Computed values

Within optB88-vdW//rev-vdW-DF2, CH₂C(CH)CH₂(ads) → CH₂C(C)CH₂(ads) + H(ads) on RuAl(110) with mixed Al/Ru termination (remark: not checked against measurements) is found to have a reaction energy with each species adsorbed separately of 0.02 eV. The ligand transfer F* + SiHCl(CH3)2 → Cl* + SiHF(CH3)2, which hands Cl to a top Mg atom (originally bonded to 5 F) on MgF2(110) (1.58 nm² cell) was studied in RPBE//r2SCAN+rVV10 (remark: not checked against measurements; the ligand ends on another atom), where its reaction energy from the most strongly bound state found to the separated products equals 0.37 eV. Within r2SCAN+rVV10//rev-vdW-DF2, the reaction Si2H6* → 2 SiH3* on Si-terminated CoSi2(111) precovered with 6.3 CH2CHCH2 per nm² (1.12 nm² cell) (remark: not checked against measurements; the surface itself rearranges; the layer rearranges into a higher form than its reference, and a lower one may exist; the search may have missed a lower arrangement of the layer) is found to have a reaction energy with each species adsorbed separately of 0.92 eV. the reaction Ni(EtCp)* → Ni(cyclo[C(CHCH3)CHCHCHCH])* + H* on Al-terminated NiAl(100) was studied in optB88-vdW//rev-vdW-DF2 (remark: this method puts whole depositions too far uphill), where its reaction energy with each species adsorbed separately equals -0.33 eV.